With r²SCAN + SOC, we obtain for RbSrPS₄ (space group P2₁/m) a SOC-corrected r2SCAN band gap of 2.97 eV.
With r²SCAN + SOC, we obtain for Na₃VO₃Se (space group R3c) a SOC-corrected r2SCAN band gap of 3.08 eV.
With r²SCAN + SOC, we obtain for the sodium lithium actinium bromide Na₂LiAcBr₆ (space group R3) a SOC-corrected r2SCAN band gap of 5.17 eV.
Calculations on the cesium sodium magnesium telluride CsNaMgTe₂ (space group C2/m) with r²SCAN + SOC yield a SOC-corrected r2SCAN band gap of 2.45 eV.